DFT results

According to r2SCAN+rVV10, AsInSe (Pnma, No. 62) has an atomic volume of 26.8 Å3/atom.